Calculated properties

CH2CH2OH adsorbed on Ru(0001) precovered with 2.0 CH2CHCHCH2 per nm², 1.02 nm² cell | rev-vdW-DF2 | net QTAIM charge on the adsorbate: -0.33 e | Δφ on adsorption: -0.31 eV | highest-frequency harmonic mode of the adsorbate: 3335 cm-1
SiMe3Cl adsorbed on Ge(100)-(2×1), with one SH and one H on each dimer, and every SH on the same side of the row, coverage 0.78 per nm², intact | r²SCAN+rVV10 | net atoms-in-molecules (Bader) charge on the adsorbate: -0.01 e | vacuum energy level shift on adsorption: -0.42 eV
SiH2(NEt2)2 adsorbed on a free monolayer of WSe2, coverage 0.66 × 10¹⁴ cm⁻², molecular state | r²SCAN+rVV10 | net atoms-in-molecules (Bader) charge on the adsorbate: -0.02 e | vacuum energy level shift on adsorption: -0.15 eV
N2O adsorbed on Ir(111) precovered with 1.9 hfac per nm², 1.61 nm² cell, hfac: hexafluoroacetylacetonate | rev-vdW-DF2 | net QTAIM charge on the adsorbate: -0.64 e | Δφ on adsorption: 0.08 eV | highest-frequency harmonic mode of the adsorbate: 1532 cm-1